Computed values

Crystal & Case & Theory & Remark & ¹⁷O quadrupolar coupling constant C_Q [MHz] & Asymmetry ηQ of the quadrupole coupling tensor \\
\hline
non-crystalline InGaZnO4 formed by cooling at 270 kelvin per picosecond & O atom (neighbours Ga at 1.93 Å (which has 4 O), Ga at 2.00 Å (6 O), In at 2.23 Å (5 O), In at 2.55 Å (5 O); 2.48 Å from the defect) at an O vacancy (charge 0; the missing O was bonded to 1 In, 1 Ga and 2 Zn; nearest metals Zn at 1.8 Å, Ga at 1.9 Å, In at 2.0 Å, Zn at 2.5 Å and Zn at 3.7 Å) & LAK on r²SCAN geometries & such values missed their lab check; a learned potential made the glass; the sign means little, as η is near 1 & 3.52 & 0.99 \\